Task: estimate the rev-vdW-DF2 result for the elementary step CHCHCHCCH* → CHCHCH* + CHC* on Si-terminated RhSi(011) in the MnP structure (b < a < c setting).
Answer: d<sub>TS</sub>(C–C) of the breaking bond 2.19 Å, magnitude of the TS imaginary frequency with the slab atoms held fixed 371 cm⁻¹, net Bader charge on the adsorbate in the activated complex -2.00 e and E<sub>ZPE</sub>(TS) − E<sub>ZPE</sub>(IS) -0.09 eV